According to PBEsol, rhombohedral Al4C3 (R-3m) (+2.4% uniaxial strain along [0001]) has an aggregate shear-wave velocity VS of 6.143 km/s and an elastic-constant Debye temperature TD of 890.8 K.